DFT results

compound & symmetry & case & method & remark & calculated electronic band gap [eV] & experimental value \\
\hline
C$_{14}$H$_{10}$Al$_2$Cl$_4$O$_4$ & P$\bar{1}$, no. 2 & - & HSE06+D3(BJ) & - & 4.2 & - \\
Li4NCl & R-3m & +3% biaxial strain in the (10-10) plane, other dimensions held & optB88-vdW & - & 1.8 & - \\
Ti$_3$Ni$_4$ intermetallic & R$\bar{3}$, no. 148 & at 12 GPa & PBEsol & - & 0.0 & - \\
W$_2$Ru$_4$IrPt intermetallic & C2, no. 5 & C2 order & HISS & - & 0.0 & - \\
Zn$_7$S$_3$Se$_4$ & Imm2, no. 44 & - & HSE06 & - & 2.6 & - \\
YNi$_2$Ga$_2$ intermetallic & Fddd, no. 70 & - & r²SCAN & - & 0.0 & - \\
CaLaN (calcium lanthanum nitride) & P4/nmm, no. 129 & - & SCAN & - & 0.0 & - \\
Be$_2$GeSiSb$_4$ & I$\bar{4}$, no. 82 & - & SCAN & doubtful: the gap is so narrow that the bands may be crossed or inverted & 0.1 & - \\
rhombohedral PtHgF6 & R-3 & - & AM05 & - & 1.7 & - \\
Ca$_4$NiSe$_6$ (calcium nickel selenide) & R$\bar{3}$c, no. 167 & - & SCAN+rVV10 & - & 0.2 & - \\
Cd$_2$Hg$_2$ZnSe$_5$ (cadmium mercury zinc selenide) & I$\bar{4}$m2, no. 119 & - & HSE06 & - & 0.8 & - \\
La$_5$As$_4$Sb & I4/mmm, no. 139 & - & LDA (VWN) & - & 0.0 & - \\
Ba6HfZr3O14 & Amm2 & - & HSE06 & - & 4.8 & - \\
NaGaAsH & P63mc & - & HSE06 & - & 2.2 & - \\
Ca$_2$SiSe$_4$ & P2$_1$/m, no. 11 & on the lattice of Ca2SiS4 & r²SCAN & - & 1.8 & - \\
PtAuPb$_2$ intermetallic & P$\bar{3}$m1, no. 164 & - & LDA & - & 0.0 & - \\
Zn$_6$NPBi$_2$ & Fm$\bar{3}$m, no. 225 & - & r²SCAN & - & 0.0 & - \\
BaSrHgGe (barium strontium mercury germanide) & F$\bar{4}$3m, no. 216 & - & HSE06 & - & 0.2 & - \\
TaV$_2$Rh$_3$Ni$_6$ intermetallic & C2/m, no. 12 & +3% biaxial strain in the (100) plane & r²SCAN & - & 0.0 & - \\
Ba$_4$GeBr$_{10}$ & I4/m, no. 87 & - & HSE06 & - & 4.1 & - \\
C$_6$H$_4$F$_4$Br$_2$P$_2$ & P$\bar{1}$, no. 2 & at 3 GPa & HSE06+D3 & - & 3.3 & - \\
Ni4In3Sn2Sb & P3m1 & -3.6% biaxial strain in the (0001) plane & r²SCAN-L & - & 0.0 & - \\
Ba$_4$ZnCuF$_{12}$ (barium zinc copper fluoride) & C2/m, no. 12 & - & HSE06 & - & 4.3 & - \\
MoAg$_4$ intermetallic & I4/mmm, no. 139 & - & HSE06 & - & 0.0 & - \\
MnN (manganese mononitride) & I4/mmm, no. 139 & -1% biaxial strain in the (100) plane & HSE06 & - & 0.0 & - \\
Ca$_2$GeSe$_4$ & Cmmm, no. 65 & on the lattice of Ca2SnSe4 & HSE06 & - & 0.5 & - \\
C4H3F2N & Pbca & at 1 GPa & HSE06+D3(BJ) & - & 4.6 & - \\
MnPtZn2 & I4/mmm & at 3 GPa & HSE06 & - & 0.0 & - \\
C9H14I6N2O4 & P21 & - & HSE06+D3(BJ) & - & 3.1 & - \\
Hg2Zn5S5Se2 & R3m & -0.8% biaxial strain in the (0001) plane & HSE06 & - & 1.7 & - \\
MgCdZn4O6 & P3 & - & HSEsol & - & 2.4 & - \\
SiGe$_4$ & R$\bar{3}$m, no. 166 & - & GW (G₀W₀@HSE06) & - & 1.0 & Ge0.8Si0.2 (alloy, Fd-3m): band gap = 0.86 eV (single crystal) \\